monoclinic RbLiTlF5 (C2/c) / r²SCAN / Vzz(Rb): 6.72 ×10²¹ V/m² / ηQ(Rb): 0.38 / absolute value of the nuclear quadrupole coupling constant of rubidium: 21.7 MHz / Rb NQR frequency ν_NQR (highest line): 11.1 MHz / Vzz(Li): 0.027 ×10²¹ V/m² / ηQ(Li): 0.28
orthorhombic Sc6SbTe2 (Pnma) / r²SCAN / Vzz(Sb): -7.85 ×10²¹ V/m² / ηQ(Sb): 0.58 / absolute value of the nuclear quadrupole coupling constant of antimony: 103 MHz / Sb NQR frequency ν_NQR (highest line): 29.2 MHz
monoclinic CaVAs2O7 (P2_1/c) / r²SCAN+U / Vzz(Ca): 3.30 ×10²¹ V/m² / ηQ(Ca): 0.04 / absolute value of the nuclear quadrupole coupling constant of calcium: 3.26 MHz / Ca NQR frequency ν_NQR (highest line): 0.698 MHz / Vzz(V): 3.59 ×10²¹ V/m² / ηQ(V): 0.76
orthorhombic SrCa6Mg6 (Immm) / r²SCAN / Vzz(Sr): -0.95 ×10²¹ V/m² / ηQ(Sr): 0.36 / absolute value of the nuclear quadrupole coupling constant of strontium: 6.99 MHz / Sr NQR frequency ν_NQR (highest line): 1.15 MHz
SrRh2Zn2 (I4/mmm) / r²SCAN / Vzz(Sr): 2.55 ×10²¹ V/m² / ηQ(Sr): 0.00 / absolute value of the nuclear quadrupole coupling constant of strontium: 18.8 MHz / Sr NQR frequency ν_NQR (highest line): 3.14 MHz / Vzz(Rh): 3.31 ×10²¹ V/m² / ηQ(Rh): 0.00
hexagonal KCd(CO3)F (P-6c2) / r²SCAN / Vzz(K): -2.15 ×10²¹ V/m² / ηQ(K): 0.00 / absolute value of the nuclear quadrupole coupling constant of potassium: 3.13 MHz / K NQR frequency ν_NQR (highest line): 1.57 MHz / Vzz(Cd): -0.095 ×10²¹ V/m² / ηQ(Cd): 0.00
fluor-buergerite (NaFe3Al6Si6O21(BO3)3F) / r²SCAN+U / Vzz(Al): 0.61 ×10²¹ V/m² / ηQ(Al): 0.82 / absolute value of the nuclear quadrupole coupling constant of aluminum: 2.15 MHz / Al NQR frequency ν_NQR (highest line): 0.585 MHz / Vzz(Si): -1.62 ×10²¹ V/m² / ηQ(Si): 0.69
orthorhombic BaRh2Zn3 (Cmcm) / r²SCAN / Vzz(Ba): -14.6 ×10²¹ V/m² / ηQ(Ba): 0.56 / absolute value of the nuclear quadrupole coupling constant of barium: 83.1 MHz / Ba NQR frequency ν_NQR (highest line): 43.6 MHz / Vzz(Rh): -12.4 ×10²¹ V/m² / ηQ(Rh): 0.16
monoclinic Sr8PtSi2O14 (C2) / r²SCAN / Vzz(Si): -0.63 ×10²¹ V/m² / ηQ(Si): 0.20
tetragonal WPd6Ga (P4/mmm) / r²SCAN / Vzz(W): 2.46 ×10²¹ V/m² / ηQ(W): 0.00 / Vzz(Ga): 0.35 ×10²¹ V/m² / ηQ(Ga): 0.00 / absolute value of the nuclear quadrupole coupling constant of gallium: 1.46 MHz / Ga NQR frequency ν_NQR (highest line): 0.730 MHz
CsNi(CN)2Br (I4/mmm) / r²SCAN / Vzz(Cs): 7.60 ×10²¹ V/m² / ηQ(Cs): 0.00 / absolute value of the nuclear quadrupole coupling constant of cesium: 0.630 MHz / Cs NQR frequency ν_NQR (highest line): 0.135 MHz / Vzz(C): -5.45 ×10²¹ V/m² / ηQ(C): 0.08
BaCaZr8(PO4)12 (P-1) / r²SCAN / Vzz(Ba): -21.8 ×10²¹ V/m² / ηQ(Ba): 0.09 / absolute value of the nuclear quadrupole coupling constant of barium: 124 MHz / Ba NQR frequency ν_NQR (highest line): 62.2 MHz / Vzz(Ca): -4.70 ×10²¹ V/m² / ηQ(Ca): 0.19